Crystal	Space group	Method	Average volume per atom [Å³ per atom]
Pt2IrNiSi4	Pm, No. 6	MACE-MPA-0 (machine-learned potential)	14.3